* TlInCl3 (R3), (0001) in-plane biaxial strain of +1.5%: HSE06 theoretical VBM–CBM gap 2.78 eV